DFT results

optB88-vdW//rev-vdW-DF2 gives the surface reaction CHCHC_ads → CCHC_ads + H_ads on single-crystal Ni(111) (remark: not checked against measurements) a reaction energy (each species adsorbed separately) of 0.19 eV.